Computed values

When Ta3Hg (space group Pm-3n, cubic) is calculated with SevenNet-l3i5 (machine-learned potential), the heat of formation is 0.3 eV atom⁻¹.
We ran r2SCAN on B2Al2NAs2P (space group P1) and found that its heat of formation is -0.4 eV atom⁻¹.
We ran SevenNet-l3i5 (machine-learned potential) on In4AlN2As3 (space group R3m, rhombohedral) and found that its heat of formation is -0.1 eV atom⁻¹.
When LaSc2Si3 (space group P4/mmm, tetragonal) is calculated with rMS-RPBEl, the heat of formation is -0.5 eV atom⁻¹.